SnZnO₂ (tin zinc oxide) (Cmc2₁, no. 36) was studied in rev-vdW-DF2, where its effective mass of electrons equals 0.23 m₀.
2H delafossite CuGaO₂ (+1% (0001) biaxial strain) was studied in r²SCAN+D3(BJ), where its effective mass of electrons equals 0.49 m₀.
Within GFN1-xTB (tight binding), ordered W₀.₂₅Mo₀.₇₅S₂ (P6̄m2, no. 187) (uniaxial strain ∥ [112̄0]: +0.75%) is found to have an effective mass of electrons of 0.87 m₀.
VNbO₅ (vanadium niobium oxide) (Pm, no. 6) (+1.6% biaxial strain parallel to (001), zero out-of-plane strain) was studied in PBE (remark: doubtful), where its effective mass of electrons equals 0.76 m₀.
ZrGeO₄ (R3̄m, no. 166) (applied [11̄00]–[0001] shear of +1.2%) was studied in PBEsol, where its effective mass of electrons equals 0.80 m₀.
Within r2SCAN, TiSi₂O₆ (C222, no. 21) (+1.5% biaxial strain parallel to (001), zero out-of-plane strain) is found to have an effective mass of electrons of 3.32 m₀.
Within LDA, B₂NP (P6̄m2, no. 187) is found to have an effective mass of electrons of 0.11 m₀.
GaAlS₃ (gallium aluminum sulfide) (Cc, no. 9) (+1.5% (001) biaxial strain) was studied in GLLB-SC, where its effective mass of electrons equals 0.41 m₀.
Within PBEsol, MgZnAs₂O₇ (C2/m, no. 12) (C2-ordered, unlike-pair fraction 67%) is found to have an effective mass of electrons of 0.34 m₀.
M'-YTaO₄ (P2/c, no. 13) (+1% biaxial strain parallel to (100), zero out-of-plane strain) was studied in PBEsol (remark: doubtful), where its effective mass of electrons equals 1.76 m₀.
rhombohedral LiNbO₃ (R3c, no. 161) (uniaxial strain ∥ [0001]: -1.2%) was studied in PBE (remark: doubtful), where its effective mass of electrons equals 1.11 m₀.
Within revPBE+D3(BJ), Si₂Bi₃PO₁₄ (P1, no. 1) is found to have an effective mass of electrons of 0.69 m₀.
Within PBEsol+U, Ba₂AlNbO₆ (barium aluminum niobium oxide) (P4/mmm, no. 123) (remark: doubtful: the gap is so narrow that the bands may be inverted) is found to have an effective mass of electrons of 0.39 m₀.
Within PBE+D3(BJ), InGa₃Se₃S (P3m1, no. 156) (+2% (0001) biaxial strain) is found to have an effective mass of electrons of 0.09 m₀.
Within PBE, YLuO₃ (yttrium lutetium oxide) (R32, no. 155) (-1% (112̄0) biaxial strain) is found to have an effective mass of electrons of 0.44 m₀.
Within GFN1-xTB (tight binding), GeSi5N8 (Pm) (-2.25% biaxial strain in the (100) plane) (remark: doubtful) is found to have an effective mass of electrons of 0.90 m₀.